Computed values

1. H-terminated Si(001)-(2×1) except at the reaction site, reaction SiH3Cl(g) → SiH2Cl* + H* (dissociative adsorption) at the two atoms of one dimer (bare Si and bare Si), surface cell area 2.36 nm²: rev-vdW-DF2//r2SCAN+rVV10 (remark: not checked against measurements) reactant adsorption energy (negative if bound) -0.39 eV, reaction energy relative to the separated reactants -2.23 eV